Calculated properties

compound; space group; method; volume [Å³/atom]
monoclinic SnGeTe2S2; C2, #5; PBEsol+D3; 29.4